PdIr₂Y₃ (C2/m) by DFT-r2SCAN -> DOS near EF (about ±0.4 eV) 0.420 states/eV per atom
ZnPt₆La₂ (P3̄m1) by DFT-r2SCAN -> lattice parameter a 5.674 angstrom, cell length c 6.144 angstrom, crystallographic density Dx 14.68 g/cm^3, mean nearest-neighbour distance 2.658 angstrom, avg. distance from Pt to its 9 NNs 2.842 angstrom
Y2ScRh3, (010) film, about 14 Å thick ({110} on the underlying cubic axes), with Co for the outermost Rh by optB88-vdW -> WF 3.5 eV
Rh₂W (I4₁/amd) by DFT-PBEsol -> bulk elastic modulus 315 GPa
fergusonite LuNbO4 (C2/c), (110) surface, 9.3 Å film by DFT-HSE06 -> calculated lowest direct band-gap energy E_dir 5.127 eV
NiCo₂W₃Ti₆ (Cmmm) by vdW-DF2 -> Hill-averaged Poisson ratio 0.356, polycrystalline longitudinal sound velocity 5.007 km s⁻¹, transverse wave speed cT in a polycrystalline solid 2.366 km s⁻¹, θD from the mean sound velocity 317.7 K
In₃AgAu₂Ca₃ (P6̄2m) by PET-OMat-S (machine-learned potential) -> frequency of the lowest Γ-point optical mode (negative values denote imaginary frequencies) 60.68 cm^-1
Ca2MgZn3 (P63/mmc) by DFT (LDA) -> DOS near EF (about ±0.4 eV) 0.550 states/eV per atom
CaIrGaAl (R3m), neutral Ga vacancy, 52-atom cell by DFT-PBEsol -> DOS near EF (about ±0.4 eV) 0.441 states/eV per atom
Al₂BaS₂Se₂ (Cccm), neutral V(Se), 42 atoms/cell by DFT-HSE06 -> calculated largest energy gap near the Fermi level 2.965 eV, calculated occupied-unoccupied gap 2.965 eV
AsSe₂ (C2/m), 2D sheet, 2L by rVV10 -> EA 4.5 eV
Al₂Ga₄PAs₅ (P1), neutral V(Al) (site 1 of 2), 24-site supercell, all Δμ = 0 relative to the elemental phases by r2SCAN+rVV10 (remark: doubtful: it includes the strain energy of another functional's geometry) -> E_form 4.2 eV
HgNaCsF₆ (P312), neutral Oᵢ, 27 atoms/cell by DFT-PBEsol -> DOS near EF (about ±0.4 eV) 0.411 states/eV per atom
MnBaAs₂O₈ (C2/m) by r2SCAN+rVV10 (remark: not the ground state) -> cell volume per atom 14 Å3/atom
Al₄CuPdCa₂ (010) surface (Amm2), 4.2 Å thick layer by DFT-r2SCAN -> WF 3.1 eV
Au₃K₂CsSb₂ (R3̄m), neutral V(K), 32 atoms/cell by DFT (LDA) -> calculated largest energy gap near the Fermi level 0.590 eV, calculated occupied-unoccupied gap 0.000 eV
Sn₂Pd₉Fe (P4/mmm), neutral Fe(Sn), 24 atoms/cell by mBEEF -> DOS near EF (about ±0.4 eV) 0.639 states/eV per atom, spin polarization ratio near the Fermi energy -27.51 %, total magnetization of the cell 14.22 μB, maximum local spin moment 3.594 μB
ZnCu₂GeTe₄ (I4̄2m), Si(Te), 1 out of 16 by PET-OMat-S+D3(BJ) (machine-learned potential) -> energy of substitution 1.5 eV
Sn₂Hf₃S₅Se₅ (P3m1), Ga(Sn) (site 2 of 2), 1 out of 6 by PET-OMat-S (machine-learned potential) (remark: doubtful: it includes the strain energy of another functional's geometry) -> energy of substitution 0.5 eV
GaB₂NAs₂ (P3m1) by DFT-HSE06 -> calculated largest energy gap near the Fermi level 0.864 eV, calculated occupied-unoccupied gap 0.864 eV
NiIr₂ (I4/mmm), Au(Ni), 1 out of 9 by DFT-PBEsol -> DOS near EF (about ±0.4 eV) 1.263 states/eV per atom
RaMnSbF (P4/nmm), (101) surface, 8.2 Å film by DFT-r2SCAN (remark: not the ground state; doubtful) -> surface formation energy 0.6 J/m^2
Sc5S2 (C2/c), (001) surface, 15.5 Å film by HSE12s -> WF 3.4 eV
orthorhombic NiGe (Pnma), (110) surface, 8.7 Å film by MACE-MPA-0 (machine-learned potential) -> surface formation energy 1.4 J/m^2